Simulation summary

Crystal, Space group, Case, Functional, Remark, Result
gas-phase dissociative ionization e⁻ + NsBu2 → CH3CH2CH(CH3)NC(CH3)CH2CH3 + H⁺ + 2 e⁻, -, parent molecule: di-sec-butylaminyl radical, CCSD(T)//ωB97X-D3(BJ), not checked against measurements, thermochemical threshold at 0 K 14.79 eV
Si (elemental silicon), -, "point defect Zn_{Si}, spin state with total moment 2 μB for defect charge 0 and 1 μB for defect charge -1", r2SCAN, the spin is unsure, configuration coordinate displacement ΔQ for the 0/-1 transition 0.91 amu^½ Å; largest atomic displacement between the 0 and -1 charge states 0.05 Å
a Si dangling bond (backed by three Si) near the interface of SiO2 on Si(001), -, 0.8 Å into the Si from interface 2, HSE06, one site in one model; this method failed its lab check, "ε(0/-1) − E_VBM, Si 0.82 eV"
SrCa2In2Ge, Cmcm, "r2SCAN structure, axes a < b < c", PBEsol, -, G/A (ballistic) across (111) 0.340 ×10¹⁵ S/m²
Li₂AgSn₂, "I4₁/amd, tetragonal", crystal structure from r2SCAN, HSE06, -, "a-axis ρ₀λ figure of merit in the constant-mean-free-path approximation 19.8 ×10⁻¹⁶ Ω m²; ρ₀λ product along c (constant mean free path approximation) 30.0 ×10⁻¹⁶ Ω m²; ρλ product (constant mean free path, from the direction-averaged conductivity) 22.3 ×10⁻¹⁶ Ω m²"
aqueous cleavage of the Ge-O bond of Ge(OH)3-OSi(OH)3 (a cluster model of SiGe's oxide) by H2O2 (keeping its O-O bond), -, "extra explicit waters: 3, etchant: 1 M, mechanism: associative", ωB97M-V/SMD//B3LYP-D4, this method missed its lab check, ΔG_PC relative to isolated reactants (T = 25 °C) 38.0 kJ mol⁻¹
a-Al₂O₃ functionalized with OH at 7.2 groups/nm², -, "Cl atom (no bond to the surface; accepting 3 H bonds from O) of reacted SiMeCl3 (split into CH3Cl2Si (on O) and Cl (with no bond to the surface)), adsorbed at an areal density of 0.90/nm²", r2SCAN on r2SCAN+rVV10 geometries, "one small patch, and a learned potential made the glass; the surface is metastable, as it has a lower form; other products may be lower", "Bader charge on Cl in the ground state -0.74 e; QTAIM charge of Cl in the presence of the core hole, including the hole's charge 0.04 e; adsorbate Bader electron gain in the core-hole state (overstates charge transfer) 0.19"
the reaction SiBr3I* → SiBr3* + I* on Si-terminated tetragonal MoSi2(112), -, -, optB88-vdW//rev-vdW-DF2, the same calculation in rev-vdW-DF2 missed its lab check; an adsorbate has partly split, transition-state energy relative to the adsorbed reactant 0.48 eV